the reaction AlH(CH3)2* → AlH(CH3)* + CH3* on Al-terminated RuAl(100) precovered with 1.9 dmbd per nm² (1.61 nm² cell, dmbd: 2,3-dimethylbutadiene) was studied in optB88-vdW//rev-vdW-DF2 (remark: the same calculation in rev-vdW-DF2 missed its lab check on clean surfaces' barriers; the program warned about an electronic state), where its activation energy of the reverse reaction from the separately adsorbed products equals 0.85 eV.

Within RPBE//rev-vdW-DF2, the reaction Si3H8* → SiH3SiH2* + SiH3* on Si-terminated tetragonal WSi2(112) precovered with 4.8 CH3 per nm² (1.24 nm² cell) (remark: the layer rearranges into a higher form than its reference, and a lower one may exist; the barrier may be too high, as the path starts above the reactants' lowest state; DFT didn't follow the whole path) is found to have an activation energy of the reverse reaction from the separately adsorbed products of 0.83 eV.

the reaction Ni(CH2CHCH2)(Cp)* → Ni(cyclo[CCHCHCHCH])(CH2CHCH2)* + H* on Al/Ni-terminated NiAl(110) precovered with 0.6 Ni(Cp) per nm² (1.64 nm² cell) was studied in rev-vdW-DF2 (remark: this method missed its lab check on clean surfaces' barriers; an adsorbate's ring lies on the surface, and has nearly left its metal; DFT didn't follow the whole path), where its activation energy of the reverse reaction from the separately adsorbed products equals 1.52 eV.

the reaction SiCl2* → SiCl* + Cl* on Si-terminated CoSi2(111) precovered with 10.8 O per nm² (1.12 nm² cell) was studied in r2SCAN+rVV10//rev-vdW-DF2 (remark: the same calculation in rev-vdW-DF2 missed its lab check on clean surfaces' barriers; the surface itself rearranges; the layer rearranges into a lower form than its reference; an adsorbed state may be short-lived; the layer has a lower arrangement that the search missed; may include a further rebuilding of the surface; only an estimate, as no saddle converged), where its activation energy of the reverse reaction from the separately adsorbed products equals 0.86 eV.

Within r2SCAN+rVV10//rev-vdW-DF2, dissociation of adsorbed SiH3CH3 into adsorbed CH3 and SiH3 on the Si-terminated (112) surface of tetragonal MoSi2 carrying 8.1 Cl atoms per nm² (1.24 nm² cell) (remark: the same calculation in rev-vdW-DF2 missed its lab check on clean surfaces' barriers; the surface itself rearranges; the layer rearranges into a higher form than its reference, and a lower one may exist; the layer has a lower arrangement that the search missed; may include a further rebuilding of the surface) is found to have an activation energy of the reverse reaction from the separately adsorbed products of 1.57 eV.

Within RPBE//rev-vdW-DF2, the reaction Al(CH3)* → Al* + CH3* on Al/Rh-terminated RhAl(110) precovered with 4.0 Cl per nm² (1.01 nm² cell) (remark: the layer rearranges into a higher form than its reference, and a lower one may exist; an adsorbed state may be short-lived; the barrier may be too high, as the path starts above the reactants' lowest state) is found to have an activation energy of the reverse reaction from the separately adsorbed products of 0.46 eV.

Within rev-vdW-DF2, the step SiH3CH3* → SiH2CH3* + H* on EtCp-precovered CoSi(100) (Co/Si termination, 1.9 EtCp nm⁻²) (1.56 nm² cell) (remark: this method missed its lab check on clean surfaces' barriers) is found to have an activation energy of the reverse reaction from the separately adsorbed products of 0.49 eV and a saddle-point energy with respect to the gaseous reactant of -1.01 eV.

the surface reaction MoBr4* + Si* ⟶ MoBr3* + SiBr* over Si-terminated Mo3Si(110) with 17.7 nm⁻² of preadsorbed Si (1.35 nm² cell) was studied in rev-vdW-DF2 (remark: this method missed its lab check on clean surfaces' barriers; the surface itself rearranges; an adsorbed state may be short-lived; the barrier may be too high, as the path starts above the reactants' lowest state; the search may have missed a lower arrangement of the layer; a lower path, on which other bonds change too, may exist; the barrier may be too low, as DFT didn't follow the whole path; DFT didn't follow the whole path), where its activation energy of the reverse reaction from the separately adsorbed products equals 2.36 eV.

the reaction SiH3CH3* → CH3* + SiH3* on Si-terminated IrSi(011) (axes b < a < c) precovered with 8.9 CH3 per nm² (1.57 nm² cell) was studied in r2SCAN+rVV10//rev-vdW-DF2 (remark: the same calculation in rev-vdW-DF2 missed its lab check on clean surfaces' barriers; the layer has a lower arrangement that the search missed; the barrier may be too high, as the path starts above the reactants' lowest state; counts from the reactant's rearranged layer; the top may be too high, as its layer is in a higher form than the reactant's; the barrier may be too low, as DFT didn't follow the whole path), where its activation energy of the reverse reaction from the separately adsorbed products equals 3.03 eV and its saddle-point energy with respect to the gaseous reactant equals 2.67 eV.

Within RPBE//rev-vdW-DF2, SiH4* → SiH3* + H* on Ru(0001) with 3.1 Me-amd per nm² (1.59 nm² cell, Me-amd: N,N'-dimethylacetamidinate) is found to have an activation energy of the reverse reaction from the separately adsorbed products of 1.12 eV.

O loss from adsorbed CH2C(O)CHCCH to give CH2CCHCCH* and O* on Al/Ir-terminated IrAl(110) with 11.7 atoms/nm² of predeposited Al (1.02 nm² cell) was studied in rev-vdW-DF2 (remark: this method missed its lab check on clean surfaces' barriers; the surface itself rearranges; an adsorbed state may be short-lived), where its activation energy of the reverse reaction from the separately adsorbed products equals 2.11 eV.

Within r2SCAN+rVV10//rev-vdW-DF2, the reaction SiH3CH3* → CH3* + SiH3* on Si-terminated PtSi(011) (axes b < a < c) precovered with 4.4 PF3 per nm² (1.58 nm² cell) (remark: the same calculation in rev-vdW-DF2 missed its lab check on clean surfaces' barriers; the layer rearranges into a lower form than its reference; an adsorbed state may be short-lived; counts from the reactant's rearranged layer; the search may have missed a lower arrangement of the layer) is found to have an activation energy of the reverse reaction from the separately adsorbed products of 2.65 eV.

Within r2SCAN+rVV10//rev-vdW-DF2, the reaction N2H4* → NH2NH* + H* on Ir(211) precovered with 12.8 F per nm² (1.09 nm² cell) (remark: the same calculation in rev-vdW-DF2 missed its lab check on clean surfaces' barriers) is found to have an activation energy of the reverse reaction from the separately adsorbed products of 0.68 eV and a transition-state destabilization relative to the clean surface, both energies referenced to the gas (positive = less stable) of -0.22 eV.

I transfer to the surface (SiH2I2* → SiH2I* + I*) on the Si-terminated NiSi2(111) slab with a preadsorbed Ni layer of 15.6 atoms nm⁻² (1.15 nm² cell) was studied in optB88-vdW//rev-vdW-DF2 (remark: the same calculation in rev-vdW-DF2 missed its lab check on clean surfaces' barriers), where its activation energy of the reverse reaction from the separately adsorbed products equals 0.73 eV and its saddle-point energy with respect to the gaseous reactant equals -2.34 eV.

the decomposition of surface-bound H2O to surface-bound OH and H on Mo(321) with 3.0 coadsorbed (CH3)3CN per nm² (1.67 nm² cell) was studied in optB88-vdW//rev-vdW-DF2 (remark: the same calculation in rev-vdW-DF2 missed its lab check on clean surfaces' barriers; the layer has a lower arrangement that the search missed; counts from the reactant's rearranged layer; the top may be too high, as its layer is in a higher form than the reactant's; the search may have missed a lower arrangement of the layer), where its activation energy of the reverse reaction from the separately adsorbed products equals 2.18 eV.

Within RPBE//rev-vdW-DF2, conversion of surface-bound Rh(N,N′-dimethylacetamidinato)(CO)2 into Rh(CH3NC(CH3)NCH2)(CO)2* and an adsorbed H atom on a (111) rhodium surface with 23.5 coadsorbed B atoms per nm² (1.57 nm² cell, Me-amd: N,N'-dimethylacetamidinate) (remark: the surface itself rearranges; the layer rearranges into a lower form than its reference; an adsorbed state may be short-lived; the layer has a lower arrangement that the search missed; the search may have missed a lower arrangement of the layer) is found to have an activation energy of the reverse reaction from the separately adsorbed products of 2.57 eV.

the reaction SiH2Cl2* → SiH2Cl* + Cl* on Ni/Si-terminated NiSi(111) precovered with 1.9 (Cp) per nm² (1.54 nm² cell) was studied in rev-vdW-DF2 (remark: this method missed its lab check on clean surfaces' barriers; getting through the layer probably has a higher barrier; only an estimate, as no saddle converged), where its activation energy of the reverse reaction from the separately adsorbed products equals 1.52 eV and its saddle-point energy with respect to the gaseous reactant equals -0.42 eV.

H transfer to the surface (SiH3CH3* → SiH2CH3* + H*) on the Si-terminated TaSi2(10-12) slab with a preadsorbed Br layer of 7.9 atoms nm⁻² (1.53 nm² cell) was studied in rev-vdW-DF2 (remark: this method missed its lab check on clean surfaces' barriers; the surface itself rearranges; the layer rearranges into a higher form than its reference, and a lower one may exist; the layer has a lower arrangement that the search missed; may include a further rebuilding of the surface; only an estimate, as no saddle converged), where its activation energy of the reverse reaction from the separately adsorbed products equals 0.95 eV.

AlH(CH3)2* → AlH(CH3)* + CH3* on Al-terminated Al3Ta(110) with 8.6 CH3O nm⁻² preadsorbed (1.4 nm² cell) was studied in optB88-vdW//rev-vdW-DF2 (remark: the same calculation in rev-vdW-DF2 missed its lab check on clean surfaces' barriers; the surface itself rearranges; the layer rearranges into a lower form than its reference; an adsorbed state may be short-lived; the layer rearranges into a higher form than its reference, and a lower one may exist; the layer has a lower arrangement that the search missed; only an estimate, as no saddle converged), where its activation energy of the reverse reaction from the separately adsorbed products equals 1.16 eV.

Within rev-vdW-DF2, the reaction SiH3Cl* → SiH3* + Cl* on Si-terminated MnP-type RhSi(011) (axes b < a < c) precovered with 4.4 CH2CHCH2 per nm² (1.58 nm² cell) (remark: this method missed its lab check on clean surfaces' barriers; the layer rearranges into a higher form than its reference, and a lower one may exist; the path may rise further; only an estimate, as no saddle converged) is found to have an activation energy of the reverse reaction from the separately adsorbed products of 1.62 eV and a saddle-point energy with respect to the gaseous reactant of 0.97 eV.

Within optB88-vdW//rev-vdW-DF2, Si3H8* → SiH3SiHSiH3* + H* over Si-terminated NbSi2(10-12) in the presence of 7.8 CH3O per nm² (1.53 nm² cell) (remark: the same calculation in rev-vdW-DF2 missed its lab check on clean surfaces' barriers; the surface itself rearranges; the layer rearranges into a higher form than its reference, and a lower one may exist; the barrier may be too low, as DFT didn't follow the whole path) is found to have an activation energy of the reverse reaction from the separately adsorbed products of 0.84 eV.

bond scission SiH4* → SiH3* + H* on Ru/Si-terminated CsCl-structure RuSi(110) bearing 6.2 coadsorbed CO per nm² (0.97 nm² cell) was studied in RPBE//rev-vdW-DF2, where its activation energy of the reverse reaction from the separately adsorbed products equals 0.91 eV, its saddle-point energy with respect to the gaseous reactant equals 0.67 eV and its transition-state destabilization relative to the clean surface, both energies referenced to the gas (positive = less stable) equals 1.20 eV.

the reaction AlH(CH3)2* → AlH(CH3)* + CH3* on Al/Sc-terminated Al3Sc(111) precovered with 8.6 Cl per nm² (1.16 nm² cell) was studied in rev-vdW-DF2 (remark: this method missed its lab check on clean surfaces' barriers; an adsorbed state may be short-lived), where its activation energy of the reverse reaction from the separately adsorbed products equals 1.19 eV.

Within rev-vdW-DF2, the reaction NiCl* → Ni* + Cl* on Ni-terminated δ-Ni2Si(100) (axes b < a < c) precovered with 15.3 Si per nm² (1.05 nm² cell) (remark: this method missed its lab check on clean surfaces' barriers; the barrier may be far too high, as the path may not begin at the reactant's lowest pose) is found to have an activation energy of the reverse reaction from the separately adsorbed products of 0.86 eV and a transition-state destabilization relative to the clean surface, both energies referenced to the gas (positive = less stable) of 0.20 eV.

Within RPBE//rev-vdW-DF2, H transfer to the surface (AlH(CH3)2* → Al(CH3)2* + H*) on the Al-terminated Al3Ti(110) slab with a preadsorbed F layer of 15.0 atoms nm⁻² (1.4 nm² cell) (remark: the surface itself rearranges; the layer has a lower arrangement that the search missed; the saddle has no imaginary mode on a rigid slab; may include a further rebuilding of the surface) is found to have an activation energy of the reverse reaction from the separately adsorbed products of 1.77 eV.